DFT results

ThS2 (space group P63/mmc) / r²SCAN+D4 / heat of formation: -1.85 eV atom⁻¹; vs lab value: ThS2 (Pnma): formation enthalpy = -149.3 kcal/mol (298 K, emf)
half-Heusler ScPdBi, temperature: 300, bands: hse06, carriers: holes, doping: 19 / AMSET without the carriers' screening of phonons (r²SCAN's bands fitted to HSE06's, with spin-orbit coupling) / AMSET-predicted Seebeck coefficient α at n_h = 10¹⁹ cm⁻³ and T = 300 K: 248 μV K⁻¹ / AMSET-calculated p-type power factor maximized over carrier concentration at 300 K: 41.7 μW/(cm K²) / maximum p-type power factor along the best axis at 300 K from AMSET: 41.7 μW/(cm K²) / p-type power factor anisotropy at 300 K (AMSET, best-axis peak over worst-axis value at the same doping): 1.0 / maximum p-type thermoelectric figure of merit at 300 K (assumed κ_L): 0.74
Rb2Mn3S4 (space group Ibam) / r²SCAN+rVV10 / heat of formation: -1.31 eV atom⁻¹
Mg3H4O (space group P3m1) / r2SCAN / mass density: 1.76 g/cm³ / E_hull (compound itself excluded from the hull): 61 meV atom⁻¹ / cohesive energy of the solid: 3.05 eV atom⁻¹